When a two-dimensional (2D) nanosheet of tantalum disulfide (bilayer, 0° twist, S atop S) is calculated with r²SCAN+D3(BJ), the work function is 6.07 eV.

We ran r2SCAN on CoNiAlSi2 (space group P2/c) (2 + 2 superlattice) and found that its mean Co–neighbor distance (11 nearest neighbors) is 2.457 Å and its mean Ni–neighbor distance (11 nearest neighbors) is 2.478 Å.

We ran r2SCAN on HoOH (space group No. 216) and found that its cell volume per atom is 12.1 Å³ per atom.

When Y₂FeAu (space group No. 123) is calculated with HSE06 (remark: doubtful), the largest atomic spin magnetic moment is 2.729 μ_B.

When MoNi3 (space group P63/mmc) is calculated with r2SCAN, the ΔH_f is 0.01 eV per atom.

When TaPdPtNi (space group No. 129) (m/n superlattice, m = 1, n = 1) is calculated with WC, the ΔH_f is -0.55 eV per atom.

When ZnRuPt₃ (space group No. 10) (m/n superlattice, m = 1, n = 1) is calculated with SevenNet-0 (machine-learned potential), the bulk modulus B is 202 GPa.

We ran PBEsol on YCoBi₂ (space group No. 129) and found that its total magnetic moment per atom is 0.22 μB/atom.

When YPt₂Pb (space group No. 194) is calculated with PBEsol, the cell volume per atom is 20.5 Å³ per atom.

We ran r²SCAN-L on Fe2Co4ZnSi (space group P4/nmm) (2 + 2 superlattice) (remark: doubtful: it includes the strain energy of another functional's geometry) and found that its ΔH_f is -0.24 eV per atom.

When TiFeIrAl (space group F-43m) is calculated with rMS-RPBEl (remark: doubtful), the average electron effective mass is 0.54 m₀.

When BaSrCaSnO (space group No. 47) (m/n superlattice, m = 3, n = 3) is calculated with LDA (remark: doubtful: it includes the strain energy of another functional's geometry), the ΔH_f is -1.74 eV per atom.

We ran LDA on Ti₆SnPb (space group No. 200) (m/n superlattice, m = 1, n = 1) (remark: doubtful: it includes the strain energy of another functional's geometry) and found that its ΔH_f is -0.24 eV per atom.

We ran HSE06 on gallium vanadate (space group No. 82) and found that its theoretical bandgap energy is 5.30 eV.

When dysprosium trihydride (space group No. 194) is calculated with PBEsol, the cell volume per atom is 9.2 Å³ per atom.

We ran PBEsol on BaCo₂Ga₂ (space group No. 139) (remark: doubtful: the average over energy may be far from the value at the Fermi level itself, and can even change the other way) and found that its DOS within ~0.4 eV of E_F is 0.789 states/eV per atom.